DFT results

We ran SevenNet-0 (machine-learned potential) on MoNiGe [P-6m2] (remark: without LO-TO splitting) and found that its maximum zone-center phonon frequency (no LO-TO splitting) is 234 cm⁻¹.
We ran MS-PBEl on Ga1 Nb1 Pt1 [F-43m] (uniaxial strain ε = +2% along [001]) and found that its volume per atom is 18.2 Å3/atom.
We ran PBEsol on Cd2Zn2SeTe3 [R3m] and found that its hole effective mass (harmonic mean over directions) is 0.179 mₑ, its GH is 18.59 GPa, its E_VRH is 49.37 GPa, its C11 is 76.29 GPa and its C12 is 34.23 GPa.
When B2PAs [Pmc21] is calculated with GFN1-xTB (tight binding) (remark: without LO-TO splitting), the maximum zone-center phonon frequency (no LO-TO splitting) is 752 cm⁻¹.